The (100) face of CdZn2STe2 [I-4m2] (6.3 Å slab) was studied in HSE06, where its ionization potential equals 5.6 eV.